Calculated properties

We ran r²SCAN on Ga₆CuCa₂ (P-3m1, trigonal) and found that its average QTAIM atomic volume of Ca is 13.9 Å³, its average QTAIM atomic volume of Cu is 17.1 Å³ and its average QTAIM atomic volume of Ga is 20.7 Å³.
When ZrCo4Ag (F-43m) is calculated with r²SCAN, the average QTAIM atomic volume of Zr is 13.1 Å³, the average QTAIM atomic volume of Co is 12.7 Å³ and the average QTAIM atomic volume of Ag is 16.9 Å³.
When C₇H₆N₆O₂ (P-1, triclinic) is calculated with r2SCAN+rVV10, the average QTAIM atomic volume of C is 9.6 Å³, the average QTAIM atomic volume of H is 4.7 Å³, the average QTAIM atomic volume of O is 15.8 Å³ and the average QTAIM atomic volume of N is 12.2 Å³.
When Zn₂Cu₃La₂ (C2/m, monoclinic) is calculated with r²SCAN, the average QTAIM atomic volume of La is 24.6 Å³, the average QTAIM atomic volume of Cu is 18.5 Å³ and the average QTAIM atomic volume of Zn is 20.2 Å³.
When TiVIr2 (Cmcm) is calculated with r²SCAN, the average QTAIM atomic volume of Ti is 8.4 Å³, the average QTAIM atomic volume of V is 9.6 Å³ and the average QTAIM atomic volume of Ir is 19.6 Å³.
We ran r²SCAN on LaY2Sn7 (Cmmm) and found that its average QTAIM atomic volume of La is 22.6 Å³, its average QTAIM atomic volume of Y is 17.6 Å³ and its average QTAIM atomic volume of Sn is 30.2 Å³.
When MoHf₂Sb (P4/mmm, tetragonal) is calculated with r²SCAN, the average QTAIM atomic volume of Hf is 15.7 Å³, the average QTAIM atomic volume of Mo is 22.2 Å³ and the average QTAIM atomic volume of Sb is 25.7 Å³.
We ran r²SCAN on Zn₅Pd₆Ca (Cmmm, orthorhombic) and found that its average QTAIM atomic volume of Ca is 11.2 Å³, its average QTAIM atomic volume of Pd is 18.0 Å³ and its average QTAIM atomic volume of Zn is 12.1 Å³.
We ran r²SCAN on Sc5Hf2Zr4 (C2/m) and found that its average QTAIM atomic volume of Sc is 15.9 Å³, its average QTAIM atomic volume of Hf is 33.2 Å³ and its average QTAIM atomic volume of Zr is 27.8 Å³.
When Ga₂Cu₄YCaSr₄O₁₄ (C2, monoclinic) is calculated with r²SCAN, the average QTAIM atomic volume of Sr is 16.1 Å³, the average QTAIM atomic volume of Ca is 10.8 Å³, the average QTAIM atomic volume of Y is 11.8 Å³, the average QTAIM atomic volume of Cu is 9.6 Å³, the average QTAIM atomic volume of Ga is 9.7 Å³ and the average QTAIM atomic volume of O is 13.4 Å³.
We ran r2SCAN+rVV10 on UIn₂Br₄F₂ (C2/m, monoclinic) and found that its average QTAIM atomic volume of In is 30.5 Å³, its average QTAIM atomic volume of U is 19.2 Å³, its average QTAIM atomic volume of Br is 35.4 Å³ and its average QTAIM atomic volume of F is 16.6 Å³.
We ran r²SCAN on CaScMg (P4/nmm) and found that its average QTAIM atomic volume of Ca is 24.2 Å³, its average QTAIM atomic volume of Sc is 20.7 Å³ and its average QTAIM atomic volume of Mg is 41.3 Å³.
We ran r²SCAN on IrRhMoNb (Pmmm, orthorhombic) and found that its average QTAIM atomic volume of Nb is 12.3 Å³, its average QTAIM atomic volume of Mo is 13.8 Å³, its average QTAIM atomic volume of Rh is 15.9 Å³ and its average QTAIM atomic volume of Ir is 18.5 Å³.
When C₇H₃AgN₂O₂S (P2₁/c, monoclinic) is calculated with r2SCAN+rVV10, the average QTAIM atomic volume of Ag is 18.6 Å³, the average QTAIM atomic volume of C is 9.2 Å³, the average QTAIM atomic volume of O is 15.3 Å³, the average QTAIM atomic volume of N is 11.4 Å³, the average QTAIM atomic volume of H is 5.7 Å³ and the average QTAIM atomic volume of S is 22.3 Å³.
We ran r2SCAN+U on Np₂TlCl₇ (C2/m, monoclinic) and found that its average QTAIM atomic volume of Tl is 37.1 Å³, its average QTAIM atomic volume of Np is 20.8 Å³ and its average QTAIM atomic volume of Cl is 33.0 Å³.
When PtIrNi₂ (R-3m, rhombohedral) is calculated with r²SCAN, the average QTAIM atomic volume of Ni is 10.4 Å³, the average QTAIM atomic volume of Ir is 15.3 Å³ and the average QTAIM atomic volume of Pt is 15.9 Å³.